DFT results

gaseous AlCl2(NH3) (name: amminedichloroaluminium) was studied in ωB97M-V without VV10//ωB97X-D3(BJ) (remark: not checked against measurements), where its mean static electronic polarizability equals 11.6 Å³.